| Formula | Method | Calculated band gap [eV] |
|---|---|---|
| PbFCl-type BaIF | HSE06+D3 | 4.81 |